With r²SCAN+rVV10, we obtain for RhCd8In15Ge8As32 (P1) a volume per atom of 26.3 A^3/atom.
Calculations on LaCuIn₄ (Cmcm) with DFT-r2SCAN yield a volume per atom of 23.8 A^3/atom.
With r²SCAN+rVV10, we obtain for CsMgBr₃ (P6₃/mmc) a volume per atom of 31.8 A^3/atom.
Calculations on ZrCoGa₅ (P4/mmm) with DFT-PBEsol yield a volume per atom of 15.6 A^3/atom.